Simulation summary

Calculations on a (100) slab of InAu5Sb2 in P2_1/m (9.7 Å film) with DFT-HSE06 yield a density of states within about 0.2 eV of the Fermi level of 0.321 states/eV per atom. With optB88-vdW, we obtain for the neutral lithium self-interstitial in RbLiHgF6 in P312 (27-atom cell) a density of states within about 0.4 eV of the Fermi level of 0.445 states/eV per atom. Calculations on Mg2YPd4Zn in R-3m with MS-B86bl yield a density of states within about 0.4 eV of the Fermi level of 0.418 states/eV per atom. With DFT-PBEsol, we obtain for a neutral copper-on-silver antisite in AuAgCuIn in P3m1 (36-atom cell, from the pure elements) a formation energy of 0.33 eV. With DFT-PBEsol, we obtain for a bismuth dopant on a tellurium site (site 2 of 5) in ordered Ga1.5Al0.5Se0.5Te2.5 in Cm (1 in 15) (remark: doubtful) a net spin moment of the cell of 0.196 μB and a largest spin moment on one atom of 0.020 μB. With PBEsol+D3(BJ), we obtain for a (100) slab of ordered In0.2Al0.8P0.4As0.6 in Imm2 (8.0 Å film) (remark: doubtful: it includes the strain energy of another functional's geometry) a surface energy of 1.04 J/m2. Calculations on a (11-20) slab of Ca2Mg2Cu in R-3m (5.2 Å film) with DFT-PBEsol yield a work function of 3.07 eV. With TASK, we obtain for ThCr2Si2-type NpFe2Ge2 a magnetic moment of 1.81 μB/atom. With DFT-PBEsol, we obtain for In3Al2P5 in C2 a longitudinal speed of sound in a polycrystal of 5.624 km/s, a transverse speed of sound in a polycrystal of 3.075 km/s and an elastic Debye temperature of 358.0 K. Calculations on Sc5AsTe5 in C2/m with DFT-HSE06 yield a density of states within about 0.4 eV of the Fermi level of 0.334 states/eV per atom. With DFT-HSE06, we obtain for the (100) surface of ZrTi4Ir in C2/m (4.0 Å film) a density of states within about 0.2 eV of the Fermi level of 1.077 states/eV per atom. Calculations on Ta3TiRu4 in Im-3m with SevenNet-0 (machine-learned potential) yield a shear modulus (Hill average) of 21.80 GPa, a Young's modulus (Hill average) of 63.49 GPa, a highest zone-centre vibration of the computed cell of 130.6 cm⁻¹, a Poisson's ratio (Hill average) of 0.456, a longitudinal speed of sound in a polycrystal of 4.541 km/s and a transverse speed of sound in a polycrystal of 1.288 km/s.